First-principles data

Compound & Space group & Case & Method & Result \\
\hline
Ni8GeSi7 & P-1 & at 600 K & DFT (r2SCAN) & median free path (heat carriers) 18 nm; median speed (heat carriers) 3.8 km/s; median lifetime (heat carriers) 4.6 ps \\
LaAg2Si2 & I4/mmm & - & DFT (r2SCAN) & mean on site force constant (La) 102 N/m; mean on site force constant (Ag) 74 N/m; mean on site force constant (Si) 127 N/m \\
AgGa$_{3}$Sc$_{4}$ & P4/mmm, no. 123 & - & DFT (r2SCAN) & highest phonon energy 34 meV \\
Sr4SbAsO & I4mm & electrons & HSE06 + SOC & Seebeck coefficient at 900 K (doping 1e+18 per cm³) -502 μV/K; Seebeck coefficient at 900 K (doping 1e+19 per cm³) -308 μV/K; Seebeck coefficient at 900 K (doping 1e+20 per cm³) -140 μV/K \\
double perovskite Cl$_{6}$Cs$_{2}$NaTb & - & free carriers (electrons) & hybrid DFT (HSE06) & highest power factor over relaxation time (300 K) 17 ×10¹⁰ W/(m K² s); highest power factor over relaxation time (600 K) 36 ×10¹⁰ W/(m K² s); highest power factor over relaxation time (900 K) 45 ×10¹⁰ W/(m K² s) \\
KNaNdO$_{5}$Ta & P4/nmm, no. 129 & holes in the valence band & r2SCAN + SOC & Seebeck coefficient at 600 K (doping 1e+18 per cm³) 679 μV/K; Seebeck coefficient at 600 K (doping 1e+19 per cm³) 481 μV/K; Seebeck coefficient at 600 K (doping 1e+20 per cm³) 285 μV/K; Seebeck coefficient at 600 K (doping 1e+21 per cm³) 116 μV/K \\
Zn2Si2AsP3 & C2 & - & HSE06 + SOC & undoped carriers of each sign (900 K) 5.6e+14 per cm³ \\
CaFeGaO$_{4}$ & Cmcm, no. 63 & - & r2SCAN+U & highest phonon frequency 748 cm-1; highest longitudinal phonon frequency at gamma 747 cm-1; mean phonon frequency 355 cm-1; Debye temperature of the mean phonon frequency 681 K; widest phonon gap 24 cm-1; zero point energy 66.0 meV/atom \\